First-principles data

DFT-r2SCAN predicts that rhombohedral Ca2AgOsO6 in R3 has a mean combined spin moment of each Os atom and the polarization it induces of 0.99 μ_B. r2SCAN+U predicts that triclinic BaV2(P2O7)2 in P-1 has a mean combined spin moment of each V atom and the polarization it induces of 2 μ_B.